crystal; space group; system; theory; remark; result; observed
rhombohedral Co₄GeSi₃; R3; neutral Co-site vacancy (next to 6 Co, 1 Ge and 6 Si), pure-element reservoirs, 32-atom supercell; SevenNet-0 (machine-learned potential); -; defect formation energy 1.1 eV; -
monoclinic SnZn₄Ge₃O₁₂; Cm; -; MACE-MPA-0 (machine-learned potential); -; volume 15 Å^3/atom; -
tetragonal AlSi₂TaO₈; I-4m2; neutral O interstitial, pure-element reservoirs, 24-atom supercell; MACE-MPA-0 (machine-learned potential); -; defect formation energy 2.3 eV; -
orthorhombic PtCoSi₂; Pmc2₁; -; PET-OMat-S (machine-learned potential); -; volume 13 Å^3/atom; -
rhombohedral SnZnO₃; R32; neutral Sn-site vacancy, 40-atom supercell; HSE; -; "calculated widest gap in the density of states around E_F 1.670 eV; calculated highest occupied to lowest unoccupied eigenvalue gap 0.000 eV; net spin magnetization integrated over the cell 4 Bohr magnetons; highest spin moment of any atom 0.533 Bohr magnetons"; SnZnO3 (phase not stated): band gap 3.5 eV (1e+20 carriers per cm³)
perovskite HfCaS₃; -; -; HSE06@PBE; -; calculated band-gap energy 1.5 eV; -
WC-type NbN(11-20); -; film thickness 10.3 Å; GGA-PBE; -; mean density of states in a window of roughly ±0.2 eV centred on E_F 0.468 states/eV per atom; -
tetragonal Ni₂Pd; I4/mmm; -; GGA-PBE; -; volume 12 Å^3/atom; -
trigonal Pb₂SnSeTe₂(11-20); P-3m1; film thickness 6.6 Å; r²SCAN; -; "avg. NN distance r_NN 3.039 Å; z_max − z_min of the slab's atomic positions 4.410 Å; separation of the closest pair of atoms 2.945 Å"; -
orthorhombic ZrHfO₄; Pmmn; -; GGA-PBE; -; volume 11 Å^3/atom; -
trigonal HfLi₂N₂(10-11); P-3m1; film thickness 5.0 Å; PET-OMat-S (machine-learned potential); -; surface energy σ 1.3 J/m²; -
trigonal SnSi₄C₅; P3m1; -; HSEsol; -; "calculated widest gap in the density of states around E_F 1.376 eV; calculated highest occupied to lowest unoccupied eigenvalue gap 1.376 eV"; -
tetragonal Ta₂Si; I4/mcm; substitutional As on the Si site, site fraction 1/8; DFT-LDA; -; mean density of states in a window of roughly ±0.4 eV centred on E_F 0.600 states/eV per atom; -
tetragonal HfSiO₄(110); I4₁/amd; film thickness 9.3 Å; GGA-PBEsol; -; valence band maximum below the vacuum level 7.9 eV; -
PtSeTe; P3m1; (11-20) surface, 7.8 Å film; DFT-LDA; -; vacuum work function 5.3 eV; -
orthorhombic TlYBr₄(010); Cmmm; film thickness 15.7 Å; GGA-PBEsol; -; surface energy σ 0.0 J/m²; -
rhombohedral Bi₂SnZn(11-20); R3m; film thickness 6.9 Å; GGA-PBEsol; -; "avg. NN distance r_NN 2.780 Å; z_max − z_min of the slab's atomic positions 5.166 Å; separation of the closest pair of atoms 2.688 Å"; -
rhombohedral Ga₂CS(11-20); R3m; film thickness 7.0 Å; GGA-PBE; -; electron affinity (EA) 4.2 eV; -
zinc-blende CuCl(110); -; film thickness 3.8 Å; GGA-PBE; -; surface energy σ 0.0 J/m²; -
α-GeTe(11-20); R3m; film thickness 6.2 Å; HSE; -; electron affinity (EA) 4.2 eV; GeTe (R3m): electron affinity 4.2 eV (2e+20 carriers per cm³, from Al-Al2O3-GeTe junction, tunnelling)
wurtzite InP; P6₃mc; -; GGA-PBEsol; -; heat of formation -0.2 eV atom⁻¹; InP (sphalerite, F-43m): formation enthalpy -22 kcal/mol (298 K)
trigonal ZnMg₄CdSe₆; P3m1; -; DFT-LDA; -; bulk modulus B 54 GPa; -
trigonal Ir₂Co(0001); P-3m1; film thickness 6.4 Å; PW91; doubtful; net spin moment 0.9 μ_B/atom; -
tetragonal NiW; P4/mmm; -; GGA-PBEsol; -; heat of formation 0.0 eV atom⁻¹; -
hexagonal GaInSSe; P-6m2; neutral Ga interstitial, pure-element reservoirs, 32-atom supercell; SevenNet-l3i5+D3(BJ) (machine-learned potential); -; defect formation energy 0.2 eV; -
Ga2AlAs3; P3m1; (11-20) surface, 10.1 Å film; PBE+D3; -; valence band maximum below the vacuum level 5.1 eV; -
PtSn4-type Sn₄Ir(110); -; film thickness 11.3 Å; GGA-PBE; -; vacuum work function 4.1 eV; -
Nb(001); -; film thickness 13.2 Å; rev-vdW-DF2; -; vacuum work function 3.7 eV; work function 4.02 eV (bcc, single crystal, (001) face)
W2MoS6; Cm; -; PET-OMAD-S+D3(BJ) (machine-learned potential); -; volume 16 Å^3/atom; -
akimotoite (MgSiO₃); -; (11-20) surface, film thickness 7.1 Å; optB88-vdW; doubtful: it includes the strain energy of another functional's geometry; surface energy σ 1.7 J/m²; -
MgTe; -; (001) thin film, thickness ≈ 12 Å; GGA-PBE; -; "lattice parameter a 4.225 Å; avg. NN distance r_NN 2.879 Å; height difference Δz between the highest and lowest atoms 9.317 Å"; -
orthorhombic CoFe₃B₂; Fmm2; -; PET-OMat-S (machine-learned potential); without LO-TO splitting; top zone-centre optical mode 541 cm^-1; -